With r2SCAN, we obtain for AgCrSe4Sn [Imma] an Ag root mean square displacement (1D RMSD) at 298 K of 0.129 Å, a Cr root mean square displacement (1D RMSD) at 298 K of 0.090 Å, a Sn root mean square displacement (1D RMSD) at 298 K of 0.103 Å and a Se root mean square displacement (1D RMSD) at 298 K of 0.096 Å. With r²SCAN+U, we obtain for weberite-type Ag2NiCrF7 [Imma] a gravimetric heat capacity at constant volume (298 K) of 0.513 J g⁻¹ K⁻¹. Calculations on electrons in TbSb [Fm-3m] with HSE06 yield a thermoelectric power at 300 K and a carrier density of 1e+18 cm⁻³ of -4 μV/K, a thermoelectric power at 300 K and a carrier density of 1e+19 cm⁻³ of -4 μV/K, a thermoelectric power at 300 K and a carrier density of 1e+20 cm⁻³ of -5 μV/K and a thermoelectric power at 300 K and a carrier density of 1e+21 cm⁻³ of -8 μV/K. With r2SCAN, we obtain for MgNa4Se6Si2 [C2] (remark: signs depend on the cell's orientation) an ionic Pockels tensor component r22^ion of -0.09 pm/V, an ionic Pockels tensor component r61^ion of 0.41 pm/V, an ionic Pockels tensor component r32^ion of -0.04 pm/V, an ionic Pockels tensor component r41^ion of -0.24 pm/V, an ionic Pockels tensor component r52^ion of 0.25 pm/V and an ionic Pockels tensor component r43^ion of 0.14 pm/V. Calculations on MgO9V4 [P4/n] (at 300 K) with r²SCAN+U yield a phonon thermal conductivity in the a direction inside one 100 nm grain of 2.0 W/mK, a κ_L ∥ b (within one 100 nm grain) of 2.0 W/mK and a lattice thermal conductivity along the c axis within a single 100 nm grain of 1.2 W/mK. Calculations on AsLaO3 [P21/c] with r2SCAN yield a phonon free energy F_ph(50 K) of 58 meV atom⁻¹, a phonon free energy F_ph(100 K) of 56 meV atom⁻¹, a phonon free energy F_ph(200 K) of 44 meV atom⁻¹, a phonon free energy F_ph(298 K) of 24 meV atom⁻¹, a phonon free energy F_ph(600 K) of -76 meV atom⁻¹ and a phonon free energy F_ph(1000 K) of -264 meV atom⁻¹. With r2SCAN, we obtain for Mg2CoH5 [P4/nmm] a ΔH_f of -0.30 eV atom⁻¹. Experimentally, it has a formation enthalpy of -215 kJ/mol, or -0.279 eV/atom. Calculations on C3N6Y2 [R-3c] with r2SCAN yield an rms displacement of Y along c at 298 K of 0.077 Å, an rms displacement of Y perpendicular to c at 298 K of 0.098 Å, an rms displacement of C along c at 298 K of 0.084 Å, an rms displacement of C perpendicular to c at 298 K of 0.115 Å, an rms displacement of N along c at 298 K of 0.090 Å and an rms displacement of N perpendicular to c at 298 K of 0.135 Å. With r²SCAN+rVV10, we obtain for ordered Mg0.25Hg0.5Cd0.25S [I-42m] (remark: without LO-TO splitting) a highest optical phonon frequency at Γ of 343 cm⁻¹. Calculations on CoO6TeTi [P-31c] with r²SCAN+U (remark: without LO-TO splitting) yield a highest optical phonon frequency at Γ of 718 cm⁻¹. Calculations on O15Sr5Ta4 [P-3c1] with r2SCAN yield a centroid of the Sr-projected phonon DOS of 134 cm⁻¹, a centroid of the Ta-projected phonon DOS of 186 cm⁻¹ and a centroid of the O-projected phonon DOS of 424 cm⁻¹. Calculations on HgMoO4 [C2/c] (at 300 K) with r2SCAN yield a 3rd-order/2nd-order force ratio in percent for thermal displacements with classical statistics of 15, a four-phonon percentage of the total scattering rate of heat-carrying phonons of 13 and an off-diagonal contribution to lattice thermal conductivity in percent of 7. With r2SCAN, we obtain for S3Sc2 [Pnma] (remark: without LO-TO splitting) a highest optical phonon frequency at Γ of 373 cm⁻¹. Calculations on 3R β-CuSCN [R3m] with r2SCAN yield a powder d_eff of 13.5 pm/V, a largest nonlinear optical coefficient d with fundamental and second harmonic polarised in the same direction of 31.0 pm/V and a Miller coefficient of 0.290 pm/V. Calculations on CoFS [P2/m] with r2SCAN yield a Co root mean square displacement (1D RMSD) at 298 K of 0.078 Å, a S root mean square displacement (1D RMSD) at 298 K of 0.072 Å and a F root mean square displacement (1D RMSD) at 298 K of 0.096 Å. With r2SCAN, we obtain for Ba2HO3Sc [I4mm] (at 300 K) a κ_L along a of 6.3 W/mK, a lattice contribution to the b-axis thermal conductivity of 6.3 W/mK and a κ_L,c of 3.4 W/mK. With r2SCAN, we obtain for IrMgO6Sr3 [R-3c] (at 600 K) a cutoff frequency for 50% of the phonon heat transport of 70 cm⁻¹ and a cutoff frequency for 90% of the phonon heat transport of 269 cm⁻¹. With r²SCAN+U, we obtain for Ba4Co3NbO12 [P1] an rms vibrational amplitude of Ba in the a direction at 298 K of 0.074 Å, an rms displacement of Ba along the b axis at 298 K of 0.074 Å, an rms displacement of Ba along c at 298 K of 0.084 Å, an rms vibrational amplitude of Co in the a direction at 298 K of 0.058 Å, an rms displacement of Co along the b axis at 298 K of 0.058 Å and an rms displacement of Co along c at 298 K of 0.054 Å. With r2SCAN, we obtain for B3Ba3BiO9 [R-3] (at 300 K) a median mean free path of heat-carrying phonons of 17 nm, a median group velocity v_g of the heat carriers of 2.2 km s⁻¹ and a median lifetime of heat-carrying phonons of 4.6 ps. Calculations on the N 1s XPS peak of MoNTa [P4/nmm] (reference: TiN, in space group 225) with r2SCAN yield an electron binding energy with the Fermi level taken as zero of 397.92 eV, a XPS chemical shift of 0.75 eV, an initial-state core-level shift of 0.59 eV and a screening contribution to ΔE_B of 0.16 eV. With r²SCAN+rVV10, we obtain for Li2O5Te2 [P21/c] (remark: without LO-TO splitting) a highest optical phonon frequency at Γ of 787 cm⁻¹. With PBEsol+SOC, we obtain for AuBa [Pnma] a temperature coefficient of resistivity at 300 K of 0.34 % per K, a specific electrical resistance at 77 K of 14 μΩ cm, a resistivity of a 8 nm nanowire along the most favorable of the three axes at 300 K of 72 μΩ cm, a current-weighted carrier mean free path ℓ (300 K) of 5.7 nm, a Drude lifetime τ_D at T = 300 K of 14 fs and an electronic part of the thermal conductivity at 300 K derived from the electrical resistivity via the W–F law of 12 W/mK. With r2SCAN, we obtain for CrCuS2 [R3m] a centroid of the Cu-projected phonon DOS of 113 cm⁻¹, a centroid of the Cr-projected phonon DOS of 227 cm⁻¹ and a centroid of the S-projected phonon DOS of 273 cm⁻¹. Calculations on RhSnS [P21/c] with HSE06+SOC yield an undoped conductivity σ divided by scattering time τ at 300 K of 0.00017 ×10¹⁸ per Ω m s, an undoped conductivity σ divided by scattering time τ at 600 K of 0.080 ×10¹⁸ per Ω m s and an undoped conductivity σ divided by scattering time τ at 900 K of 0.79 ×10¹⁸ per Ω m s. With r2SCAN, we obtain for AgS4ScZr [Imma] (at 600 K) a κ_L along a of 1.4 W/mK, a lattice contribution to the b-axis thermal conductivity of 1.2 W/mK and a κ_L,c of 1.2 W/mK. Calculations on Mg2MnO8P2 [P21/c] (at 300 K) with r²SCAN+U yield a 3rd-order/2nd-order force ratio in percent for thermal displacements with classical statistics of 13, a four-phonon percentage of the total scattering rate of heat-carrying phonons of 9 and an off-diagonal contribution to lattice thermal conductivity in percent of 7. With HSE06+SOC, we obtain for antiperovskite Ba3OSn [Pm-3m] an undoped Seebeck coefficient at 300 K in the density-of-states scattering model of -6 μV/K, an undoped Seebeck coefficient at 600 K in the density-of-states scattering model of 54 μV/K and an undoped Seebeck coefficient at 900 K in the density-of-states scattering model of 54 μV/K. With r²SCAN+SOC, we obtain for n-type carriers in AuF6K [R-3m] a maximum S²σ/τ at 300 K of 32 ×10¹⁰ W/(m K² s), a maximum S²σ/τ at 600 K of 38 ×10¹⁰ W/(m K² s) and a maximum S²σ/τ at 900 K of 36 ×10¹⁰ W/(m K² s). With r2SCAN, we obtain for H3O8P2Rb3 [C2/m] (remark: has imaginary modes; without LO-TO splitting) a highest optical phonon frequency at Γ of 1504 cm⁻¹. With r2SCAN, we obtain for Ba3CaO6Pd [R-3c] (at 300 K) a cutoff frequency for 50% of the phonon heat transport of 55 cm⁻¹ and a cutoff frequency for 90% of the phonon heat transport of 185 cm⁻¹. Calculations on B4La5N9 [Pbcm] (at 600 K) with r2SCAN yield a phonon thermal conductivity in the a direction inside one 100 nm grain of 1.0 W/mK, a κ_L ∥ b (within one 100 nm grain) of 1.1 W/mK and a lattice thermal conductivity along the c axis within a single 100 nm grain of 1.2 W/mK. With r²SCAN+SOC, we obtain for n-type carriers in ClO4Sb3 [P2/c] a thermoelectric power at 600 K and a carrier density of 1e+18 cm⁻³ of -677 μV/K, a thermoelectric power at 600 K and a carrier density of 1e+19 cm⁻³ of -480 μV/K, a thermoelectric power at 600 K and a carrier density of 1e+20 cm⁻³ of -286 μV/K and a thermoelectric power at 600 K and a carrier density of 1e+21 cm⁻³ of -124 μV/K.